Calculated properties

## monoclinic MoOF3 (Cm, #8), at 300 K
r²SCAN+U+rVV10 results
third- to second-order force ratio F_3/F_2 in percent at classical thermal displacements: 17
percent 4-phonon contribution to τ⁻¹ of heat-carrying phonons: 21
percentage contribution of tunneling to thermal conductivity: 8

## orthorhombic Na3BeAlSi2O8 (P21212, #18), at 300 K
r2SCAN meta-GGA results
third- to second-order force ratio F_3/F_2 in percent at classical thermal displacements: 15
percent 4-phonon contribution to τ⁻¹ of heat-carrying phonons: 12
percentage contribution of tunneling to thermal conductivity: 19

## rhombohedral CaZrO3 (R3c, #161), at 600 K
r2SCAN meta-GGA results
third- to second-order force ratio F_3/F_2 in percent at classical thermal displacements: 21
percent 4-phonon contribution to τ⁻¹ of heat-carrying phonons: 9
percentage contribution of tunneling to thermal conductivity: 15

## monoclinic ZrTeO5 (C2/c, #15), at 300 K
r2SCAN meta-GGA results
third- to second-order force ratio F_3/F_2 in percent at classical thermal displacements: 13
percent 4-phonon contribution to τ⁻¹ of heat-carrying phonons: 5
percentage contribution of tunneling to thermal conductivity: 4

## orthorhombic CuScZrS4 (Imma, #74), at 300 K
r2SCAN meta-GGA results
third- to second-order force ratio F_3/F_2 in percent at classical thermal displacements: 20
percent 4-phonon contribution to τ⁻¹ of heat-carrying phonons: 7
percentage contribution of tunneling to thermal conductivity: 5

## melilite-type Y2Be2SiO7, at 300 K
r2SCAN meta-GGA results
third- to second-order force ratio F_3/F_2 in percent at classical thermal displacements: 14
percent 4-phonon contribution to τ⁻¹ of heat-carrying phonons: 5
percentage contribution of tunneling to thermal conductivity: 8

## orthorhombic La2AgGaS5 (Cmc21, #36), at 300 K
r2SCAN meta-GGA results
third- to second-order force ratio F_3/F_2 in percent at classical thermal displacements: 19
percent 4-phonon contribution to τ⁻¹ of heat-carrying phonons: 18
percentage contribution of tunneling to thermal conductivity: 22

## monoclinic SmNbO4 (C2/c, #15), at 300 K
r2SCAN meta-GGA results
third- to second-order force ratio F_3/F_2 in percent at classical thermal displacements: 14
percent 4-phonon contribution to τ⁻¹ of heat-carrying phonons: 12
percentage contribution of tunneling to thermal conductivity: 10

## La3Cu3Sb4 (I-43d), at 600 K
r2SCAN meta-GGA results
third- to second-order force ratio F_3/F_2 in percent at classical thermal displacements: 23
percent 4-phonon contribution to τ⁻¹ of heat-carrying phonons: 12
percentage contribution of tunneling to thermal conductivity: 21

## orthorhombic CeCrS3 (Pnma, #62), at 600 K
r2SCAN meta-GGA results
third- to second-order force ratio F_3/F_2 in percent at classical thermal displacements: 22
percent 4-phonon contribution to τ⁻¹ of heat-carrying phonons: 9
percentage contribution of tunneling to thermal conductivity: 10

## monoclinic Ag2NiPdO4 (P2/m, #10), at 600 K
r²SCAN+U results
third- to second-order force ratio F_3/F_2 in percent at classical thermal displacements: 22
percent 4-phonon contribution to τ⁻¹ of heat-carrying phonons: 23
percentage contribution of tunneling to thermal conductivity: 3

## rhombohedral BiAsTeSe2 (R3m, #160), at 300 K
r²SCAN+rVV10 results
third- to second-order force ratio F_3/F_2 in percent at classical thermal displacements: 19
percent 4-phonon contribution to τ⁻¹ of heat-carrying phonons: 8
percentage contribution of tunneling to thermal conductivity: 15

## BaGdCuSe3 (Cmcm), at 600 K
r²SCAN+rVV10 results
third- to second-order force ratio F_3/F_2 in percent at classical thermal displacements: 29
percent 4-phonon contribution to τ⁻¹ of heat-carrying phonons: 18
percentage contribution of tunneling to thermal conductivity: 15

## monoclinic Ba2VSe4 (P21/m, #11), at 300 K
r²SCAN+rVV10 results
third- to second-order force ratio F_3/F_2 in percent at classical thermal displacements: 21
percent 4-phonon contribution to τ⁻¹ of heat-carrying phonons: 11
percentage contribution of tunneling to thermal conductivity: 11

## hexagonal CsSmO2 (P63/mmc, #194), at 600 K
r2SCAN meta-GGA results
third- to second-order force ratio F_3/F_2 in percent at classical thermal displacements: 26
percent 4-phonon contribution to τ⁻¹ of heat-carrying phonons: 17
percentage contribution of tunneling to thermal conductivity: 9

## ScSiTe3 (P-31m), at 600 K
r²SCAN+rVV10 results
third- to second-order force ratio F_3/F_2 in percent at classical thermal displacements: 26
percent 4-phonon contribution to τ⁻¹ of heat-carrying phonons: 11
percentage contribution of tunneling to thermal conductivity: 5

## trigonal YGaTeO6 (P-31c, #163), at 300 K
r2SCAN meta-GGA results
third- to second-order force ratio F_3/F_2 in percent at classical thermal displacements: 13
percent 4-phonon contribution to τ⁻¹ of heat-carrying phonons: 3
percentage contribution of tunneling to thermal conductivity: 4

## hexagonal Zr2Br3Cl3 (P-62m, #189), at 300 K
r²SCAN+rVV10 results
third- to second-order force ratio F_3/F_2 in percent at classical thermal displacements: 23
percent 4-phonon contribution to τ⁻¹ of heat-carrying phonons: 31
percentage contribution of tunneling to thermal conductivity: 5

## ZnAs2 (P21/c), at 300 K
r2SCAN meta-GGA results
third- to second-order force ratio F_3/F_2 in percent at classical thermal displacements: 17
percent 4-phonon contribution to τ⁻¹ of heat-carrying phonons: 7
percentage contribution of tunneling to thermal conductivity: 2

## hexagonal Ba2Zn2Bi2O (P63/mmc, #194), at 300 K
r²SCAN+rVV10 results
third- to second-order force ratio F_3/F_2 in percent at classical thermal displacements: 22
percent 4-phonon contribution to τ⁻¹ of heat-carrying phonons: 8
percentage contribution of tunneling to thermal conductivity: 5

## alpha-Mg2C3, at 300 K
r2SCAN meta-GGA results
third- to second-order force ratio F_3/F_2 in percent at classical thermal displacements: 15
percent 4-phonon contribution to τ⁻¹ of heat-carrying phonons: 6
percentage contribution of tunneling to thermal conductivity: 1

## rhombohedral Zn3BeS4 (R3m, #160), at 600 K
r2SCAN meta-GGA results
third- to second-order force ratio F_3/F_2 in percent at classical thermal displacements: 26
percent 4-phonon contribution to τ⁻¹ of heat-carrying phonons: 21
percentage contribution of tunneling to thermal conductivity: 3

## monoclinic AuGaS2 (Cc, #9), at 300 K
r2SCAN meta-GGA results
third- to second-order force ratio F_3/F_2 in percent at classical thermal displacements: 19
percent 4-phonon contribution to τ⁻¹ of heat-carrying phonons: 24
percentage contribution of tunneling to thermal conductivity: 2

## Cs2PdCl4 (P4/mmm), at 300 K
r²SCAN+rVV10 results
third- to second-order force ratio F_3/F_2 in percent at classical thermal displacements: 25
percent 4-phonon contribution to τ⁻¹ of heat-carrying phonons: 14
percentage contribution of tunneling to thermal conductivity: 11

## trigonal BaSnTeO6 (P-31c, #163), at 600 K
r2SCAN meta-GGA results
third- to second-order force ratio F_3/F_2 in percent at classical thermal displacements: 18
percent 4-phonon contribution to τ⁻¹ of heat-carrying phonons: 11
percentage contribution of tunneling to thermal conductivity: 10